Within r²SCAN, cubic Ti7Se (Fm-3m, No. 225) is found to have a relative area of the {100} form in the equilibrium morphology of 20.9 %.
Hf7Te (Fm-3m) was studied in r²SCAN, where its relative area of the {100} form in the equilibrium morphology equals 22.2 %.
cubic Y3InO (Pm-3m, No. 221) (face: (1 0 0)) was studied in r²SCAN, where its relative area of the {100} form in the equilibrium morphology equals 37 %.